transition-state theory on optB88-vdW//r²SCAN+rVV10 run on TiN(111), with a full layer of O in the places of the next N, and H on one O in three, reaction O-H* + HfI4 → O-HfI3* + HI, 0.93 nm² cell, gas at 10 Pa (remark: r2SCAN+rVV10 missed its lab check on sticking probabilities) finished: log10(r_net / s⁻¹) per site at 150 °C, competing reactions neglected = 4.0, log10(r_net / s⁻¹) per site at 250 °C, competing reactions neglected = 3.9, log10(r_net / s⁻¹) per site at 350 °C, competing reactions neglected = 3.9, log10(r_net / s⁻¹) per site at 450 °C, competing reactions neglected = 3.6
transition-state theory on rev-vdW-DF2//r²SCAN+rVV10 run on methylated a-SiO₂ (SiOCH model) with 2.8 Si-CH₃ and 1.4 OH per nm², reaction Ru(dmbd)(CO)3 → Ru(dmbd)(CO)2* + CO (Ru(dmbd)(CO)3 = tricarbonyl(2,3-dimethylbutadiene)ruthenium) at a full inhibitor layer of (dimethylamino)trimethylsilane (bound by SiMe3(NMe2) + H* → SiC3H9* + C2H7N; 0.7 per nm²), 1.45 nm² slab cell, gas phase at 10 Pa (remark: not checked against measurements; a product has no bond to the surface, and might desorb; from a constrained structure, not a true saddle; one patch of a glass that a learned potential made; the slab may have a lower form; with estimated vibrations) finished: log10(r_net / s⁻¹) per site at 150 °C, competing reactions neglected = -19.2, log10(r_net / s⁻¹) per site at 250 °C, competing reactions neglected = -15.9, log10(r_net / s⁻¹) per site at 350 °C, competing reactions neglected = -13.6